Calculated properties

According to rev-vdW-DF2//r2SCAN+rVV10, the reaction H* + H* → H2(g) (recombinative desorption) at two neighbouring top atoms (C-H and C-H) on H-covered diamond(111) (0.88 nm² cell) (remark: r2SCAN+rVV10 missed its lab check on barriers; a spin crossing wasn't calculated; a structure isn't fully relaxed; its electronic state is in doubt) has an activation barrier for the reverse reaction, starting from the adsorbed products of -0.15 eV. According to r²SCAN, diffusion of the Al vacancy along the Σ11 (113)[1-10] symmetric tilt grain boundary in L12 Al3Sc (remark: not checked against measurements) has an energy change on moving the defect from bulk Al₃Sc to the boundary (negative if energetically favourable) of -0.01 eV. According to r2SCAN+rVV10//rev-vdW-DF2, the reaction C2H4* + O* → CH2CH* + OH* on Mo(321) (remark: the same calculation in rev-vdW-DF2 missed its lab check) has an activation barrier from reactants adsorbed at infinite separation of 1.33 eV. According to scalar-relativistic ωB97M-V, an isolated neutral In–Hf atom pair (lowest electronic state found, relative to the separate atoms) (remark: not checked against measurements) has an E_int at R = 0.4 Å of 7875.5 eV, an E_int at R = 0.45 Å of 5425.2 eV, an E_int at R = 0.5 Å of 3833.0 eV, an E_int at R = 0.6 Å of 2068.7 eV, an E_int at R = 0.7 Å of 1183.4 eV and an E_int at R = 0.8 Å of 693.9 eV. According to scalar-relativistic ωB97M-V, an isolated neutral Si–Sn atom pair (lowest electronic state found, head-on collision, by centre-of-mass energy) (remark: not checked against measurements) has a minimum approach distance at an energy of 1000 eV of 0.549 Å and a minimum approach distance at an energy of 3000 eV of 0.3713 Å. According to RPBE, Ru on Ni's site next to a vacancy of Ni in Ni (space group Fm-3m) (in the lowest form on its migration path) (remark: a rival form or path lies close; this method missed its lab check) has a lowest principal elastic dipole moment (positive sign: defect expands the lattice) of -0.3 eV, an intermediate eigenvalue of the elastic dipole tensor (positive for lattice expansion) of 0.0 eV and an elastic dipole tensor, max. principal value (> 0 for expansion) of 0.0 eV. According to transition-state theory on HSE06-D3(BJ)//r2SCAN+rVV10, the reaction O-H* + MoO2Cl2 → O-MoO2Cl* + HCl at a full inhibitor layer of 1,2,4-triazole (bound by triazole + OH* → C2H2N3* + H2O; 2.7 per nm²) on amorphous Al₂O₃ with 7.2 OH/nm² (1.11 nm² cell, gas at 10 Pa) (remark: not checked against measurements; from a constrained structure, not a true saddle; one patch of a glass that a learned potential made; the slab has a lower form; with estimated vibrations) has an Arrhenius activation energy at 400 °C, relative to the adsorbed state of 1.04 eV, a log10 of the rate constant from the adsorbed state in s⁻¹ at 400 °C of 5.4, a log10 of the reverse rate constant in s⁻¹ at 400 °C of 10.7 and a log10 of the probability of reaction per gas-surface collision at 400 °C of -2.5. At the r2SCAN-D4/SMD//B3LYP-D4 with no outer waters level, the aqueous conversion of [Fe(H2P2O7)(H2O)4]⁺ (octahedral, sextet, ligand bound by 2 phosphoryl O, protonated at phosphoryl O ×2) to [Fe(H2P2O7)(H2O)5]⁺ (octahedral, sextet, ligand bound by 1 phosphoryl O, protonated at phosphoryl O ×2) (balanced by liquid water; ligand, in any protonation state: pyrophosphate) (remark: not checked against measurements) shows a standard Gibbs energy change (ΔG°, 25 °C) of 8.1 kJ/mol. According to PBE0-D3(BJ) on r2SCAN+rVV10 geometries, the reaction Si-CH3 + HCl → Si-Cl + CH4 of one molecule with one Si-CH3 bond in carbon-doped oxide (SiCOH) with one CH3 per Si (amorphous Si₂₂C₂₂O₃₃H₆₆ model) (at one 1.84 Å bond picked as typical, with the attacked Si bonded to 3 O and 1 C, and the leaving C to 3 H and 1 Si at angles of 110°, 111° and 112° to the bond) (remark: barely checked against measurements; the glass is a bond-switching model; probably about 0.2 eV too low, to judge by coupled cluster on molecules) has a transition-state energy relative to the gas-phase molecule and pristine glass of 1.75 eV and a barrier height from the molecule's lowest-energy configuration adjacent to the bond of 2.16 eV. At the PBEsol ΔSCF on HSE06 geometries level, a Si atom (bonded to 3 O at 1.62 to 1.64 Å and 1 Si at 2.31 Å; 1.3 Å from the defect's centre; 2.1 Å into the amorphous SiO2 from the Si/SiO2 interface at the channel's upper face) at an O vacancy (charge 0; 2.5 Å into the amorphous SiO2 from the Si/SiO2 interface at the channel's upper face) in a stack of HfO2/SiO2 on Si(110) (remark: atoms' shifts narrowly missed their lab check; one small model of the interface; the frozen core made Si's shifts 12% too large in test molecules; includes this model's interface dipole) shows a binding-energy shift of the Si 2p photoemission line from its mean position in the defect-free Si interior of 2.47 eV, a Si 2p core-level shift in the initial-state approximation, relative to the average for atoms inside the silicon in the absence of the defect of 0.92 eV and a final-state contribution to the Si 2p core-level shift relative to the mean line inside defect-free Si of 1.55 eV. According to r2SCAN+rVV10, monolayer MoS2, after replacing 8.6 S per nm² by Cl (1.40 nm² cell) (remark: a rebuilt layer, which a real surface needn't reach) has an initial mean Bader charge of surface Mo later bonded to 2 added Cl of 1.33 e, a mean Bader charge of surface Mo bonded to 2 added Cl, after modification of 1.29 e, a ⟨d(Mo–S)⟩ of the intact back bonds before modification for surface Mo bonded to 2 of the added Cl atoms of 2.403 Å and a mean Mo–S back-bond length after modification, intact back bonds of surface Mo bonded to 2 added Cl of 2.417 Å. According to r2SCAN+rVV10, Pt(MeCp)Me3 adsorbed on fluorinated β-Ga2O3(010), with 2.9 terminal F and 8.7 bridging F per nm² (coverage 0.73 per nm², intact) (remark: the surface is metastable, as it has a lower form; a bond of the surface opens) has an adsorbate charge state from Bader charge analysis (net charge, electron gain negative) of 0.44 e and an adsorbate-induced shift of the vacuum level of -1.38 eV. At the r²SCAN level, a Rh interstitial in 4H-carborundum (net spin 0 μB at charge +3 and 1 μB at charge +2) (remark: such barriers missed their lab check, and real ones can be far lower) shows an activation barrier for capture of an electron at charge +3, Marcus model of 2.49 eV, a classical h⁺ capture barrier (CCD curve crossing, q_initial = +2) of 0.00 eV and a Marcus barrier for hole capture in charge state +2 of 0.00 eV. According to transition-state theory on r2SCAN+rVV10, the reaction Si-Si + HCl → Si-Cl + H-Si of one molecule with one Si-Si bond in amorphous hydrogenated silicon carbide (a-SiC:H) containing 42 at.% hydrogen (Si₄₀C₄₄H₆₀ model) (at one 2.49 Å bond picked for a low product, with the attacked Si bonded to 1 H, 2 C and 1 Si, and the leaving Si to 3 C and 1 Si at angles of 98°, 107° and 135° to the bond) (remark: not checked against measurements; the glass is a bond-switching model; the highest of 3 saddles; no tunnelling or back reaction) has a log10 of the attempt frequency in s⁻¹ at 900 °C, including the zero-point energy factor of 13.2. According to r2SCAN+rVV10, phosphorus-doped penta-PdSe₂ monolayer, phosphorus on the selenium site, free-standing (remark: such values missed their lab check) has a transition level ε(0/+1) measured from the VBM of -0.07 eV, a transition level ε(0/+1) measured down from the CBM of 1.68 eV, a Fermi-level position of the +1/0 charge-state transition, with the vacuum level as zero of -5.68 eV, a transition level ε(-1/0) measured from the VBM of 1.24 eV, a transition level ε(-1/0) measured down from the CBM of 0.37 eV and a Fermi-level position of the 0/-1 charge-state transition, with the vacuum level as zero of -4.37 eV. At the LAK on r2SCAN geometries level, an O atom (bonded to 4 In; to 3 In without the defect; 3.30 Å from the defect) at interstitial H (charge +1; as a hydroxyl; nearest metals In at 2.7 Å, In at 2.8 Å, In at 2.8 Å, Ga at 3.0 Å and In at 3.2 Å) in amorphous indium-gallium oxide (3:1 In:Ga) (remark: such values missed their lab check; a learned potential made the glass; includes a lasting rearrangement of the glass) shows a C_Q(¹⁷O) of 2.49 MHz.